Calculated properties

- NiGe(101)/cubic CdSe(110): r²SCAN+rVV10 with HSE06 band edges (remark: this method failed a lab check: a barrier's change between two metals on one substrate) n-type Schottky barrier height 0.153 eV, p-type Schottky barrier height 1.24 eV
- Si<sub>2</sub>N<sub>2</sub>O(100) on SrGa<sub>4</sub>O<sub>7</sub>(100): r²SCAN+rVV10 with HSE06 band edges valence band offset ΔE<sub>v</sub> (positive if lower in the substrate) 0.0437 eV, conduction band offset ΔE<sub>c</sub> (positive if lower in the substrate) 2.32 eV
- BiGa<sub>4</sub>As<sub>3</sub> (P-43m, no. 215): r²SCAN+rVV10 modulus of elasticity in shear 39 GPa, Young's modulus 98 GPa
- Pb(111) on an YOF(0001) substrate: r²SCAN+rVV10 equilibrium interface separation d<sub>eq</sub> 3.11 Å
- Bi<sub>4</sub>Se<sub>3</sub>S<sub>3</sub> (Pmc2<sub>1</sub>, no. 26), (0 1 2) face: r²SCAN+D4 surface formation energy 0.4 J m⁻²
- 2D heterostructure PtSeS/WSeS: r²SCAN+rVV10 with HSE06 band edges conduction band offset ΔE<sub>c</sub> (positive if lower in the bottom layer) -0.572 eV
- Nb(110)/NaInSe<sub>2</sub>(10-14): r²SCAN+rVV10 with HSE06 band edges (remark: this method failed a lab check: a barrier's change between two metals on one substrate) n-type Schottky barrier height -0.0746 eV, p-type Schottky barrier height 1.86 eV
- Ho/CdZnTe<sub>2</sub>(001) stack: r²SCAN with HSE06 band edges (remark: this method failed a lab check: a barrier's change between two contacts on one III–V crystal; this method failed a lab check: a barrier's change between two nitrides or other such compounds on Si or Ge; 4f levels left out) n-type Schottky barrier height 0.0697 eV, p-type Schottky barrier height 1.41 eV